Calculated properties

We ran r2SCAN on FeGaRhZr in F-43m and found that its density of states N(E) averaged over approximately EF ± 0.4 eV is 0.247 states/eV per atom. We ran r²SCAN+rVV10 on a neutral Ta vacancy (site 1 of 2) in Ta2NbWC2 in P3m1 (24-atom cell) and found that its density of states N(E) averaged over approximately EF ± 0.4 eV is 0.354 states/eV per atom. When the Pt(Fe) defect in jacobsite (Fe2MnO4) (1/8 substitution) is calculated with SCAN+rVV10, the density of states N(E) averaged over approximately EF ± 0.4 eV is 0.360 states/eV per atom, the spin polarization near EF is -33.40 %, the total magnetization of the cell is 53.99 μ_B and the largest atomic spin magnetic moment is 4.523 μ_B. When Al substituting for Si (site 1 of 2) in Ge3Si2C in P3m1 (1 in 18) is calculated with HISS, the density of states N(E) averaged over approximately EF ± 0.4 eV is 0.049 states/eV per atom. We ran HSE06 on the V(Mg)^{0} defect in CuMg2Y2 in C2/c (30-atom supercell) and found that its density of states N(E) averaged over approximately EF ± 0.4 eV is 0.665 states/eV per atom. We ran PBEsol on the V(Mg)^{0} defect in Au6Mg in P4/mmm (28-atom supercell) and found that its density of states N(E) averaged over approximately EF ± 0.4 eV is 0.263 states/eV per atom. We ran r²SCAN+D3(BJ) on HfSe2TaTe2 in P-1 and found that its density of states N(E) averaged over approximately EF ± 0.4 eV is 0.441 states/eV per atom. We ran r²SCAN+SOC on a sheet of NbS3SeW and found that its density of states N(E) averaged over approximately EF ± 0.4 eV is 0.405 states/eV per atom. When N substituting for O (site 1 of 2) in Ti2O3 in Immm (1 in 27) is calculated with HSE06 (remark: doubtful: the cells may differ in a second way, such as a distortion that only some of them made, so their differences needn't come from the stated change), the density of states N(E) averaged over approximately EF ± 0.4 eV is 0.118 states/eV per atom. When HfSbTi2 in P21/m is calculated with vdW-DF, the density of states N(E) averaged over approximately EF ± 0.4 eV is 0.811 states/eV per atom. When the Ge(Fe) defect in L12 Fe3Pt (1/24 substitution) is calculated with PBEsol, the density of states N(E) averaged over approximately EF ± 0.4 eV is 1.174 states/eV per atom, the spin polarization near EF is -25.18 %, the total magnetization of the cell is 60.41 μ_B and the largest atomic spin magnetic moment is 2.579 μ_B. When AgCa4Mg in P4/mmm is calculated with rev-vdW-DF2, the density of states N(E) averaged over approximately EF ± 0.4 eV is 0.868 states/eV per atom. We ran r2SCAN on the Ge(Si) defect (site 3 of 3) in Au5Ca4Si3 in Cm (1/9 substitution) and found that its density of states N(E) averaged over approximately EF ± 0.4 eV is 0.305 states/eV per atom. When the Mn(Co) defect (next to 5 Si and 3 V) in Co2Si3V in R3m (1/8 substitution) is calculated with v2-sregTM, the density of states N(E) averaged over approximately EF ± 0.4 eV is 0.623 states/eV per atom. We ran LDA on the Cl(S) defect (4-fold site) in S4V3 in P63/m (12.5% Cl doping) and found that its density of states N(E) averaged over approximately EF ± 0.4 eV is 0.517 states/eV per atom. When the Zr(W) defect (site 1 of 2) in CoRu5W2 in Amm2 (1/8 substitution) is calculated with PBEsol, the density of states N(E) averaged over approximately EF ± 0.4 eV is 1.016 states/eV per atom. We ran r²SCAN+rVV10 on the Sn(Si) defect (12-fold site) in C3Cr2Nb2Si in P3m1 (16.7% Sn doping) and found that its density of states N(E) averaged over approximately EF ± 0.4 eV is 0.439 states/eV per atom, its spin polarization near EF is 25.63 %, its total magnetization of the cell is 25.53 μ_B and its largest atomic spin magnetic moment is 2.168 μ_B. When CGeSi6Sn4 in P1 is calculated with PBEsol, the density of states N(E) averaged over approximately EF ± 0.4 eV is 0.110 states/eV per atom and the mixing energy relative to Si6CGe5 and Si6CSn5 in the C2 structure is 21.48 meV atom⁻¹. When Ga4Pd6Y in P-6m2 is calculated with vdW-DF3-opt1, the density of states N(E) averaged over approximately EF ± 0.4 eV is 0.410 states/eV per atom. When AgAu3Cu16Hf4 in P-43m is calculated with GAM, the density of states N(E) averaged over approximately EF ± 0.4 eV is 0.405 states/eV per atom. When Cu8V in I4/mmm is calculated with HSE03 (remark: not the ground state), the density of states N(E) averaged over approximately EF ± 0.4 eV is 0.303 states/eV per atom, the spin polarization near EF is 7.35 % and the largest atomic spin magnetic moment is 2.349 μ_B. When the Li(Au) defect in Al2AuZr in P4/mmm (1/8 substitution) is calculated with r²SCAN+SOC, the density of states N(E) averaged over approximately EF ± 0.4 eV is 0.385 states/eV per atom. We ran r²SCAN+D3(BJ)-ATM on Cl substituting for O (4-fold site) in orthorhombic LaTiO3 in Pnma (1 in 24) and found that its density of states N(E) averaged over approximately EF ± 0.4 eV is 0.508 states/eV per atom. We ran r2SCAN on the Co(Fe) defect in Fe2P2U in I4/mmm (1/10 substitution) (remark: doubtful) and found that its density of states N(E) averaged over approximately EF ± 0.4 eV is 0.655 states/eV per atom, its spin polarization near EF is -39.84 %, its total magnetization of the cell is 4.76 μ_B and its largest atomic spin magnetic moment is 2.150 μ_B. We ran HSE12s on the Ag(Zn) defect in CaScZn4 in F-43m (1/16 substitution) and found that its density of states N(E) averaged over approximately EF ± 0.4 eV is 0.449 states/eV per atom. We ran PBEsol on Co9MoTa2 in P-3m1 and found that its density of states N(E) averaged over approximately EF ± 0.4 eV is 0.959 states/eV per atom, its Voigt–Reuss–Hill shear modulus is 160.5 GPa, its Young's modulus (Voigt–Reuss–Hill average) is 404.4 GPa, its elastic stiffness coefficient c11 is 517.4 GPa, its elastic stiffness coefficient c12 is 175.7 GPa and its elastic stiffness coefficient c13 is 149.4 GPa. When the Bi(S)^{0} defect in BiRhS2 in R-3m (28-atom supercell) is calculated with HSE06 (remark: doubtful), the density of states N(E) averaged over approximately EF ± 0.4 eV is 0.215 states/eV per atom. We ran LDA on a neutral As vacancy (9-fold site) in ScRh6As4 in P-6m2 (33-atom cell) (remark: doubtful: the average over energy may be far from the value at the Fermi level itself, and can even change the other way) and found that its density of states N(E) averaged over approximately EF ± 0.4 eV is 0.550 states/eV per atom. We ran AM05 on Mn substituting for Mg (14-fold site) in Mg4Au5Cu in P4/mmm (12.5% Mn) and found that its density of states N(E) averaged over approximately EF ± 0.4 eV is 0.307 states/eV per atom, its spin polarization near EF is -12.16 %, its total magnetization of the cell is 4.096 μ_B and its largest atomic spin magnetic moment is 3.903 μ_B. We ran LDA on Y2VIr3 in R-3m and found that its density of states N(E) averaged over approximately EF ± 0.4 eV is 0.607 states/eV per atom. We ran LDA on the C(N) defect in NNp2Sb in R-3m (14.3% C doping) (remark: doubtful: it relaxed to a cell whose proportions differ from the given one's by over 8%) and found that its density of states N(E) averaged over approximately EF ± 0.4 eV is 2.339 states/eV per atom, its spin polarization near EF is 56.25 %, its total magnetization of the cell is 39.25 μ_B and its largest atomic spin magnetic moment is 2.292 μ_B. When a neutral Ir-on-Pt antisite (next to 8 Al and 4 Ir) in IrPt2Al3 in I4/mmm (24-atom cell) is calculated with OFR2, the density of states N(E) averaged over approximately EF ± 0.4 eV is 0.221 states/eV per atom.